- β-Ga2O3 (space group C2/m), interstitial Li: r²SCAN shortest Li–O bond length, q = +1 1.76 angstrom
- dissociation of adsorbed CH3CHC into CH2CHC* and H* on Al-terminated Al3Ta(110): rev-vdW-DF2 C-H bond length in the transition state (breaking bond) 1.79 angstrom, modulus of the imaginary harmonic frequency of the transition structure on a rigid slab 766 cm⁻¹, net Bader charge of the adsorbate at the transition state -2.18 e, ZPE difference between transition state and initial state -0.19 eV
- P on Se's site beside a vacancy of Se in the same plane in free-standing monolayer 2H-WSe2: r2SCAN+rVV10 (remark: a lower bound, as the guest's own compounds aren't counted; not checked against measurements) E_f (q = 0), W-rich, μ_P from black P 2.66 eV, E_f (q = 0), Se-rich, μ_P from black P 4.28 eV
- H at the Σ7 (321)[-111] symmetric tilt grain boundary in bcc Mo, interstitial, 5.38 solute atoms per nm²: r2SCAN + Landauer transport (remark: this method missed its lab check on pure metals' clean boundaries; may not be converged) segregation-induced change in GB specific resistance 0.051 fΩ m², areal resistance 0.817 fΩ m², 1 − T̄ (T̄ = mean electron transmission probability) 49.4 %, Landauer conductance divided by cross-sectional area 0.6039 ×10¹⁵ S/m²
- aluminum nitride (AlN), manganese substituting for aluminum (Mn_Al), lowest-energy configuration for each charge state: r²SCAN (remark: not checked against measurements) lowest principal value of the force dipole tensor at defect charge q = 0 (positive when it dilates the crystal) -0.5 eV, P2 (q = 0), elastic dipole tensor eigenvalue with P1 ≤ P2 ≤ P3 (positive for expansion) 5.9 eV, largest principal value of the elastic dipole tensor in charge state 0 (positive for lattice expansion) 5.9 eV
- bare (-111) surface of monoclinic HfO2, C atom (bonded to 3 H and Si; one of 6 alike) of intact adsorbed SiMe3(NHSiMe3), adsorption density 0.76 nm⁻²: r2SCAN+rVV10 (remark: at best metastable, as a reacted form is lower) internuclear distance of the carbon-hydrogen bond 1.09 angstrom, internuclear distance of the carbon-silicon bond 1.87 angstrom, vertical position with respect to the top non-H surface atom prior to adsorption 3.5 angstrom
- rhombohedral YOF (space group R-3m), C on F's site: r²SCAN (remark: the spin is unsure) number of unpaired electrons (q = +5) 0.0, number of unpaired electrons (q = +3) 0.0, number of unpaired electrons (q = +1) 2, number of unpaired electrons (q = -1) 2, number of unpaired electrons (q = -2) 1, number of unpaired electrons (q = -3) 0.0
- tetragonal-phase MoSi2(110) / TiN(111) (Ti-terminated) coincidence interface containing interstitial H, solute coverage 1 atom per 0.71 nm², 4:9 coincidence cell, 0.1° rotation, TiN strained 0.9% and 0.6%: r²SCAN (remark: this method missed its lab check; an idealized interface, with no sites tried inside the TiN; the conductor would break within itself first) change in ideal work of separation per segregant atom, Rice-Wang thermodynamic model, segregant on the TiN fracture surface (negative if embrittling) -1.23 eV, change in interfacial work of separation ΔW_sep per area, solute on the TiN side after fracture -0.28 J/m²
- near-interface N dangling bond back-bonded to two Si for Si3N4 on polar Al0.25Ga0.75N faces, 3.3 Å into the amorphous Si3N4 from interface 1, the metal face, (0001), of Al0.25Ga0.75N against Si3N4, Fermi level at the VBM of Al0.25Ga0.75N, against H2 molecules: HISS (remark: one site in one model; the defect moves or rebonds away from this site; not checked against measurements) defect formation energy from the H-passivated site, charge state -1 3.88 eV
- gas-phase dissociative ionization e⁻ + SiH3Ph → SiH2Ph⁺ + H + 2 e⁻: r2SCAN-D4//ωB97X-D3(BJ) (remark: not checked against measurements) thermochemical onset at 0 K 10.51 eV
- gaseous TiCl4(OH2), name: aquatetrachlorotitanium: B2GP-PLYP-D3(BJ)//ωB97X-D3(BJ) (remark: not checked against measurements) VIE 11.03 eV, adiabatic ionization potential 10.02 eV, vertical electron affinity (VEA) 2.03 eV, adiabatic electron affinity (EA_a) 2.64 eV, anion VDE 3.12 eV
- decomposition of adsorbed SiH3N(C(CH3)(NCH3))(CH3) to adsorbed SiH2N(C(CH3)(NCH3))(CH3) and adsorbed H over the Co/Si-terminated (100) surface of CoSi: rev-vdW-DF2 (remark: it probably has a faster way to split) Si-H bond length in the transition state (breaking bond) 2.20 angstrom, modulus of the imaginary harmonic frequency of the transition structure on a rigid slab 406 cm⁻¹, net Bader charge of the adsorbate at the transition state -0.25 e, ZPE difference between transition state and initial state -0.06 eV
- an N dangling bond (backed by two Si) near the interface of SiO2 on Si3N4, 2.9 Å into the amorphous Si3N4 from interface 2: TASK (remark: one site in one model; the same calculation in HSE06 missed its lab check) 0/-1 trap level above the valence band edge of amorphous Si3N4 0.69 eV
- high-pressure monoclinic niobium trisulfide, r2SCAN cell and atomic positions, with c > a > b: r2SCAN + SOC + Boltzmann transport with a constant mean free path (remark: the same calculation in r2SCAN missed its lab check; without dispersion, so weakly bound layers or chains may lie too far apart; a component's sign depends on the scattering that is assumed; so anisotropic that a polycrystal's value can lie far from the mean; numerically unsure, as it hardly conducts in one direction) direction-averaged initial slope dρ_H/dB of the ordinary Hall resistivity at 295 K (negative if electron-like) -24.8 ×10⁻¹⁰ m³/C
- the gas-phase dissociative ionization e⁻ + GeCl3(NEt2) → GeCl3 + NEt2⁺ (rearranged) + 2 e⁻: PBE0-D3(BJ)//ωB97X-D3(BJ) (remark: not checked against measurements) thermochemical onset at 0 K 8.05 eV
- interstitial H in amorphous In-Ga-Zn oxide (In:Ga:Zn = 1:4:1), 174-atom sample no. 8: DD-PBE0 + transition-state theory with r2SCAN prefactors (remark: a learned potential made the glass; the activation energy is too high, to judge by measurements) activation energy of diffusion for the defect in the +1 charge state, 100–400 °C 1.49 eV, lg(D0 / cm² s⁻¹), charge state +1, Arrhenius fit over 100–400 °C -0.4
- a-Sc2O3, reaction Sc-O + H2O → Sc-OH + H-O of one molecule with one Sc-O bond, at one 2.11 Å bond picked for a low transition state and for a low product, with the attacked Sc bonded to 6 O, and the leaving O to 4 Sc at angles of 101°, 104° and 113° to the bond: r2SCAN on r2SCAN+rVV10 geometries (remark: not checked against measurements; a learned potential made the glass; the search is unsure in glasses with a metal) encounter complex energy relative to the infinitely separated molecule and glass -0.48 eV
- LaCoGe3 (space group I4mm), r2SCAN structure: HSE06 + Boltzmann transport with a constant relaxation time (remark: the same calculation in r2SCAN missed its lab check on Hall coefficients for a constant mean free path) ordinary Hall coefficient for B ∥ a and ωcτ ≪ 1 at 295 K (RH < 0 for electrons) 0.648 ×10⁻¹⁰ m³/C, ordinary part of the weak-field Hall coefficient at 295 K for H//c (RH < 0 if electron-like) 0.859 ×10⁻¹⁰ m³/C, direction-averaged initial slope dρ_H/dB of the ordinary Hall resistivity at 295 K (negative if electron-like) 0.718 ×10⁻¹⁰ m³/C
- 4H-silicon carbide, titanium in an interstitial position (Ti_i), lowest-energy configuration for each charge state: DD-r2SCAN (remark: not checked against measurements) min eig(Pij), elastic dipole tensor, q = +1, EF − E_VBM = 0 (positive for expansion) 7.7 eV, second-largest principal value of the elastic dipole tensor Pij at q = +1 with the Fermi level at the valence band edge (positive sign for expansion) 23.6 eV, P1 in the +1 charge state for EF = Ev (elastic dipole principal values ordered P1 ≥ P2 ≥ P3, positive for dilatation of the crystal) 23.6 eV
- (101) surface of α-cristobalite SiO2 bearing 2.4 trimethylsiloxy and 2.4 OH groups per square nanometer, In atom (bonded to 3 C, and to O of the surface) of intact adsorbed InMe3, adsorption density 0.61 nm⁻²: r2SCAN ΔSCF on r2SCAN+rVV10 geometries (remark: its lab check passed, but had no case like this; one of several forms of this termination; its calibration, in a metal, may not carry over) In 3d5/2 core ionization energy (relative to the vacuum level of the surface with no adsorbate, calibrated using one experimental peak) 448.70 eV
- amorphous InGaZnO4 of low density (5.53 g/cm³), O atom (bonded to 1 In, 1 Ga and 1 Zn; 2.62 Å from the defect) at an O vacancy holding two H (charge 0; as two H on metals; the missing O was bonded to 2 In, 1 Ga and 1 Zn; nearest metals Ga at 1.7 Å, Zn at 2.1 Å, In at 2.5 Å, In at 2.8 Å and Ga at 2.9 Å): r²SCAN (remark: such values missed their lab check; a learned potential made the glass) nuclear quadrupole coupling constant C_Q of ¹⁷O 4.81 MHz, asymmetry ηQ of the quadrupole coupling tensor 0.79
- Mg_Ti–V_O defect dipole at a (100) 180° ferroelectric domain wall in tetragonal BaTiO3, a and b fixed to the SrTiO3 lattice, charge state 0, defect pair at (0.5, 0.5, 0.5) and (0.5, 0.5, 0) in the nonpolar parent cell, wall area 65 Å² per pair, wall kept planar during motion: HSE06 on r2SCAN+rVV10 geometries (remark: not checked against measurements; may not be converged with the cell's length) barrier to domain-wall motion in the defect-free reference, same wall area 0.413 eV
- splitting of an adsorbed H2 molecule into 2 H adatoms on O-precovered Ru(10-15), O coverage 11.8 nm⁻², supercell area of 1.35 nm²: harmonic transition-state theory on optB88-vdW//rev-vdW-DF2 (remark: the same calculation in rev-vdW-DF2 missed its lab check on clean surfaces' barriers; the search may have missed a lower arrangement of the layer; no saddle, and the path may rise further) log10 of the forward rate constant in s⁻¹ at 200 °C 10.5, log10 of the forward rate constant in s⁻¹ at 300 °C 10.9, log10 of the forward rate constant in s⁻¹ at 400 °C 11.2, log10 of the reverse rate constant in s⁻¹ at 300 °C, per site at unit coverages 13.1, log10 of the probability of reaction per impinging gas molecule at 300 °C, provided the layer does not block it -2.3
- NH* → H* + N* on Ni/Si-terminated NiSi(111): rev-vdW-DF2 (remark: not checked against measurements) ΔE_rxn (species adsorbed separately) 0.17 eV